First-principles data

We ran r2SCAN on cubic Nb [Im3̄m] (under (123)[1̄1̄1] shear, all other stress components relaxed) (remark: the structure may change to another form before the highest stress) and found that its bond length d of the most stretched Nb–Nb pair at a shear strain of 2.4% is 3.310 angstrom, its bond length d of the most stretched Nb–Nb pair at a shear strain of 3.5% is 3.316 angstrom, its bond length d of the most stretched Nb–Nb pair at a shear strain of 5.2% is 3.337 angstrom, its bond length d of the most stretched Nb–Nb pair at a shear strain of 7% is 3.362 angstrom, its bond length d of the most stretched Nb–Nb pair at a shear strain of 10.5% is 3.418 angstrom and its bond length d of the most stretched Nb–Nb pair at a shear strain of 14% is 3.479 angstrom.